Computed values

Within r2SCAN, with a whole hole, CoRh2O4 (space group Pnma) is found to have a cross-section at the first peak of the O K edge with a whole hole of 1.209 Mb, a first peak of the O K edge with a whole hole of 531.4 eV, a first inflection of the O K edge with a whole hole of 530.3 eV and a tallest peak of the O K edge with a whole hole of 531.4 eV.